Calculated properties

CaY6Se8 (space group No. 225) was studied in r²SCAN, where its a equals 11.51 angstrom.
Within r²SCAN, the point defect Sc_Sn in ilmenite-type CaSnO3 (12.5% Sc doping) is found to have an a of 5.509 angstrom, a lattice constant c of 15.28 angstrom, an avg. dopant–NN distance (6 neighbors) of 2.130 angstrom and an atomic volume change ΔΩ/Ω0 of 0.104 %.
HfTi4NbN6 (space group No. 6) was studied in r²SCAN, where its a equals 5.299 angstrom, its length of lattice vector b equals 3.054 angstrom and its lattice constant c equals 7.478 angstrom.
Within r²SCAN, La4InGe (space group No. 11) is found to have an a of 6.009 angstrom, a length of lattice vector b of 7.133 angstrom and a lattice constant c of 9.062 angstrom.